rhombohedral Sc2TlP [R-3m] was studied in r2SCAN meta-GGA, where its absorptive part of the interband relative permittivity at 0.5 eV equals 12, its absorptive part of the interband relative permittivity at 0.75 eV equals 13, its absorptive part of the interband relative permittivity at 1 eV equals 14, its absorptive part of the interband relative permittivity at 1.25 eV equals 20, its absorptive part of the interband relative permittivity at 1.5 eV equals 20 and its absorptive part of the interband relative permittivity at 2 eV equals 17. ScV2O4 [I41/amd] was studied in r²SCAN+U, where its volume equals 11.3 Å³ per atom. orthorhombic Eu5Cd2Sb5F [Cmcm] was studied in r²SCAN+rVV10, where its Sb 5s orbital occupancy per atom equals 1.5, its Sb 5s-band center vs. EF (occupied states) equals -9.50 eV, its Sb 5p orbital occupancy per atom equals 3.8, its Sb 5p-band center vs. EF (occupied states) equals -2.57 eV, its F 2p orbital occupancy per atom equals 5.5 and its F 2p-band center vs. EF (occupied states) equals -7.09 eV. PtTeCl2 [P-1] was studied in HSE06 hybrid DFT, where its theoretical minimum direct band gap equals 1.90 eV, its theoretical band gap in the presence of spin-orbit coupling equals 1.77 eV and its theoretical Eg^dir (with SOC) equals 1.84 eV.